Calculated properties

alpha-quartz SiO₂, osmium substitutional on silicon (Os_Si), net spin 3 μB at charge -1 and 2 μB at charge -2, in a metastable form at charge -2; DD-r²SCAN (remark: such values missed their lab check); PL band width W(0 K) for hole capture by the -2 state: 0.63 eV
adsorbed Si₂H₆ on the Si-terminated (111) surface of C54-phase TiSi₂ at a preadsorbed Si coverage of 8.8 atoms nm⁻², 1.36 nm² cell; RPBE//rev-vdW-DF2 (remark: the same calculation in rev-vdW-DF2 missed its lab check on clean surfaces); E_ad (negative = bound): 0.22 eV
Cl atom transfer from adsorbed TaCl₃ to the Si-terminated TaSi₂(101̄2) surface, leaving TaCl₂*; rev-vdW-DF2 (remark: the saddle is mainly another motion than the bond's breaking); length of the breaking Ta-Cl bond in the transition state: 2.43 Å; ν‡ (magnitude of the imaginary frequency, fixed slab): 37 cm-1; transition-state net Bader charge of the adsorbate: -0.17 e; ΔE_ZPE‡ for the forward reaction: -0.01 eV
amorphous TiO2, one Ar atom, at one cell's lowest site, centred 2.3 Å from the nearest atom of the undisturbed glass, closest contact Ar to O 2.58 Å, at rest; r²SCAN+rVV10 (remark: a learned potential made the glass); Bader charge on Ar: -0.03 e; largest shift in position of a host atom: 0.28 Å; strain energy E_strain of the host glass: 0.41 eV
gas-phase reaction e + Ir(NH₂) → Ir⁺ + NH₂ + 2e; CCSD(T)//ωB97X-D3(BJ) (remark: not checked against measurements; a ground state's spin is unsure); 0 K thermochemical threshold energy: 11.78 eV
D022 TaPd₃, (111) top surface, current along [1-10], single crystal with fully diffuse surfaces; r²SCAN + a Boltzmann size-effect model (remark: not checked against measurements; its bulk resistivity comes from a calculation that missed its lab check); thin-film resistivity at 295 K and 5 nm thickness: 25.0 micro-ohm cm; thin-film resistivity at 295 K and 10 nm thickness: 17.4 micro-ohm cm; thin-film resistivity at 295 K and 20 nm thickness: 13.1 micro-ohm cm
an extra Bi atom in organosilicate glass (SiCOH) with two methyl groups to three Si, charge +2, Fermi level at mid-gap, mean over cells' lowest sites; PBEsol on r²SCAN geometries (remark: not checked against measurements; the glass is a bond-switching model); E_sol (ref. bulk Bi): 5.03 eV; E_sol (ref. free Bi atom): 2.13 eV
an isolated pair of neutral Ru and Cs atoms, lowest electronic state found, relative to the separate atoms; scalar-relativistic PBE0 (remark: not checked against measurements); interaction energy at a separation of 0.35 Å: 8989.0 eV; interaction energy at a separation of 0.4 Å: 6212.6 eV; interaction energy at a separation of 0.45 Å: 4490.4 eV; interaction energy at a separation of 0.5 Å: 3333.5 eV; interaction energy at a separation of 0.6 Å: 1895.8 eV; interaction energy at a separation of 0.7 Å: 1097.2 eV
SiH3SiH2SiH2 adsorbed on Ni/Si-terminated NiSi(010) (axes b < a < c); rev-vdW-DF2; Bader charge on the adsorbate (net): -0.08 e; Δφ on adsorption at 1.16 nm² per adsorbate: -0.26 eV; upper end of the adsorbate's harmonic vibrational spectrum: 2129 cm-1
the intermediate in the aqueous cleavage of the Si-C bond of Si(OH)3-CH2OH (a cluster model of a low-k film, as made or after a plasma) by acid hydrolysis with H3O⁺, 3 further explicit waters, etchant at 1 mol/L, dissociative path; at this point: with the bond broken and nothing in its place; ωB97M-V/SMD//B3LYP-D4; IAO partial charge of the central Si: 2.00 e; IAO atomic charge on the departing C atom: -0.21 e
bare Cu(111) surface, reaction Hf(NMe2)4 → C8H23HfN4* + H* (by C-H scission; Hf(NMe2)4 = tetrakis(dimethylamido)hafnium) at a full inhibitor layer of butyl(dimethylamino)dimethylsilane (bound by SiMe2(nBu)(NMe2) → SiC8H20N* + ½ H2; 1.3 per nm²), less one molecule per cell,, 1.48 nm² cell; r²SCAN+rVV10 (remark: not checked against measurements; no path to this product was searched); reaction energy with the products still adsorbed, referenced to the separated reactants: -1.17 eV
m-phase ZrO₂(010) film between TiN(001) contacts with 5.5 added oxygen atoms per square nanometer, O atom (bonded to 1 Ti at 2.01 Å and 3 Zr at 2.30 to 2.48 Å; 4.0 Å from the defect's centre; 2.1 Å into the monoclinic ZrO2(010) from the electrode's outer plane) at an O vacancy (2.0 Å into the monoclinic ZrO2(010) from the electrode's outer plane) in a stack; PBEsol ΔSCF on r²SCAN geometries (remark: atoms' shifts narrowly missed their lab check; one small model of the interface; includes a wider rearrangement of the stack; atoms move off their sites; the defect has rebonded away from its first site; the shift's zero is unsure by a few tenths of an eV); O 1s core-level shift relative to the mean binding energy 3 to 5.5 Å from the metal in defect-free monoclinic ZrO₂(010): -0.55 eV; initial-state contribution to the O 1s core-level shift relative to the average line 3 to 5.5 Å from the metal in defect-free monoclinic ZrO₂(010): -0.02 eV; final-state part of the O 1s CLS vs. the mean line in pristine m-ZrO₂(010) at 3–5.5 Å from the metal: -0.53 eV
Al(CH₃)₂Cl(a) → Al(CH₃)Cl(a) + CH₃(a) at the Al-terminated RuAl(100) surface; harmonic transition-state theory on r²SCAN+rVV10//rev-vdW-DF2 (remark: the same calculation in rev-vdW-DF2 missed its lab check on barriers); log10 of the forward rate coefficient in s⁻¹ at 200 °C: 0.5; log10 of the forward rate coefficient in s⁻¹ at 300 °C: 2.7; log10 of the forward rate coefficient in s⁻¹ at 400 °C: 4.3; log10 of the reverse rate constant in s⁻¹ at 300 °C, per site at unit coverages: 6.8; log10 of the reactive sticking coefficient at 300 °C: -0.1
amorphous InGaZnO₄ generated with a cooling rate of 3 K/ps, O atom (bonded to 2 In and 1 Ga at 1.85 to 2.17 Å), defect-free, quenched sample 2; LAK on r²SCAN geometries (remark: such values missed their lab check; a learned potential made the glass); C_Q(¹⁷O): 3.88 MHz
3-layer stack of InSe in AbbA BaaB AbbA stacking, sites lettered from the bottom, anions in capitals; LDA (remark: not checked against measurements); VBM energy with the top-side vacuum level set to zero: -5.672 eV; conduction-band minimum (CBM) measured from the upper-surface vacuum level: -4.815 eV
SnO₂(110) (rutile, fluorinated, F coverage 9.3 nm⁻²), reaction SnCl3* + F* + SiCl4(g) → SnCl4* + SiFCl3(g) at a top Sn atom (originally bonded to 5 O and 1 F), 1.29 nm² cell; ωB97M-V//r²SCAN+rVV10 (remark: not checked against measurements; a state may be metastable; sensitive to the slab's thickness; the last uptake includes an O atom's return to its site); energy change on ligand uptake: 0.14 eV
H(ads) on Mo(110) predosed with O to 8.0 atoms per nm², 1.12 nm² cell; rev-vdW-DF2; minimum adsorbate–surface H–Mo distance: 1.91 Å
reaction tmeda* → CH3N(CH3)CH2CHN(CH3)CH3* + H* on Si-terminated CoSi2(111), tmeda: tetramethylethylenediamine; optB88-vdW//rev-vdW-DF2 (remark: the same calculation in rev-vdW-DF2 missed its lab check); barrier height from the adsorbed reactant to the transition state: 1.26 eV; transition-state energy referenced to the vapor-phase reactant: -0.43 eV
SiMe3Cl adsorbed on fluorinated monoclinic HfO2(001), with 7.6 bridging F per nm², coverage 0.95 per nm², intact; r²SCAN+rVV10 (remark: not checked against measurements; one of several forms of this termination; the surface is metastable, as it has a lower form; at best metastable, as a reacted form is lower in r2SCAN+rVV10); energy of adsorption, negative when adsorption is favorable: -0.83 eV
an adlayer of atomic P on Rh(211), 1.07 nm² cell; RPBE//rev-vdW-DF2; mean reaction energy per adsorbate for forming the adlayer from PH₃(g) and H₂(g), at 13.1 nm⁻²: -1.08 eV
isolated slab with 4 metal-atom layers built from bulk P42/nmc Hf₀.₅Zr₀.₅O₂ in the (001) orientation, indexed on a 3.6 × 3.6 × 5.2 Å cell, Hf and Zr in alternate planes, with 2 H2O taken up on each face per 26 Å² cell; r²SCAN+rVV10 (remark: not checked against measurements; it may have no barrier to the lower form; sensitive to the arrangement of H; only metastable); abs(E_vac(top face) − E_vac(bottom face)): 0.57 eV; ionisation energy minus that of the adsorbate-free film (taken from the bulk valence band edge, mean of both sides): -2.34 eV
amorphous In-Zn-O with In:Zn = 1:2, O atom (bonded to 2 In and 2 Zn; 2.73 Å from the defect) at an O vacancy (charge 0; the missing O was bonded to 2 In and 2 Zn; nearest metals Zn at 1.7 Å, In at 1.8 Å, In at 2.1 Å, Zn at 2.9 Å and Zn at 3.5 Å); HSE06 on r²SCAN geometries (remark: such values missed their lab check; a learned potential made the glass; it may ionize in a larger cell); C_Q(¹⁷O): 1.82 MHz
the reaction N2H4* + F* → NH2NH* + HF* on Ir(111) precovered with 11.6 F per nm², 1.03 nm² cell; RPBE//rev-vdW-DF2 (remark: a lower minimum lies just before the saddle); activation energy E_a (reference: reactants adsorbed separately): 0.70 eV
InP (space group F4̄3m), indium on the phosphorus sublattice at the P core of an undissociated 60° perfect dislocation, Burgers vector 1/2⟨110⟩, line along ⟨110⟩, glide plane (111), core structure: glide set, with a 5/7 ring and a single period, one defect per 16.7 Å of line; r²SCAN (remark: this method missed its lab check in Si); binding energy to the dislocation in charge state 0 (positive = attractive): 2.26 eV